## lonsdaleite Ge
PBEsol results
lowest optical phonon at the zone centre (negative if imaginary): 50.29 cm⁻¹